Calculated properties

* MoMnCo6 (P-6m2, No. 187): DFT-PBEsol (remark: doubtful) net magnetization 0.10 Bohr magnetons per atom
* Ca2CrRh3 (R-3m, No. 166): DFT (r2SCAN) net magnetization 0.00 Bohr magnetons per atom
* VFeAs2 (Pmc21, No. 26), collinear uudd ordering: hybrid DFT (HSE06) net magnetization 0.00 Bohr magnetons per atom
* SrMoFeP2 (I-4m2, No. 119): MS-PBEl net magnetization 0.51 Bohr magnetons per atom
* CrN (I4/mmm), -1% uniaxial strain along [100]: TASK net magnetization 0.00 Bohr magnetons per atom
* PuGe2 (C2/c, No. 15), +2.25% strain applied along the [001] axis: optB86b-vdW+SOC net magnetization 0.00 Bohr magnetons per atom
* FeV2InN (P4/mmm), spins 120° spiral: DFT-PBEsol net magnetization 0.00 Bohr magnetons per atom
* Cr2Pd3Pt3 (Fmmm, No. 69): DFT (r2SCAN) (remark: not the ground state) net magnetization 0.00 Bohr magnetons per atom
* ZrVS3Se (Pm, No. 6): rVV10 net magnetization 0.17 Bohr magnetons per atom
* GdZn2SiGe (P4/nmm, No. 129): DFT (LDA) net magnetization 1.38 Bohr magnetons per atom
* Mn2Ag2AsS6 (C2/c, No. 15): DFT-PBEsol (remark: doubtful: the cells may differ in a second way, such as a distortion that only some of them made, so their differences needn't come from the stated change) net magnetization 0.41 Bohr magnetons per atom
* Y2CoNi4Si3 (P-4m2, No. 115), external pressure of 4 GPa: TASK net magnetization 0.25 Bohr magnetons per atom
* Mn2Co4SiGe (P4/mmm, No. 123): DFT (r2SCAN) net magnetization 1.25 Bohr magnetons per atom
* HfVPd10 (C2/m): DFT (r2SCAN) (remark: doubtful) net magnetization 0.00 Bohr magnetons per atom
* PtCoNi2Al4 (Amm2): DFT-PBEsol net magnetization 0.05 Bohr magnetons per atom
* alpha-Fe2O3 (R-3c, No. 167), external pressure of 5 GPa: hybrid DFT (HSE06) (remark: doubtful: the result may owe much to the strain of another method's geometry) net magnetization 0.40 Bohr magnetons per atom; vs measured: Fe2O3 (α (hematite), R-3c) at ambient pressure: saturation moment per atom = 0.002 μB (in a saturating field, along perpendicular to [111], weak ferromagnetic moment of canted antiferromagnet)
* Na2VS2F (C2/m, No. 12), sheared by +2.25% between the [010] and [100] axes: HISS net magnetization 0.00 Bohr magnetons per atom
* Co3CuAl2 (P3m1), at 4.5 GPa: DFT-PBEsol net magnetization 0.57 Bohr magnetons per atom
* LuVO3 (Pnma, No. 62), external pressure of 5 GPa: OFR2 net magnetization 0.40 Bohr magnetons per atom
* CaLaMn4Ge4 (P4/mmm, No. 123): DFT-PBEsol net magnetization 0.78 Bohr magnetons per atom
* Fe7Ga (I4/mmm, No. 139): rMS-RPBEl net magnetization 2.08 Bohr magnetons per atom
* PdRu7Ge4 (P-3m1, No. 164): optPBE-vdW net magnetization 0.09 Bohr magnetons per atom
* Na3PuO4 (Fmmm): PBEsol+SOC net magnetization 0.33 Bohr magnetons per atom
* W2FeB2 (P4/mbm, No. 127), +0.5% strain applied along the [001] axis: DFT (LDA) net magnetization 0.29 Bohr magnetons per atom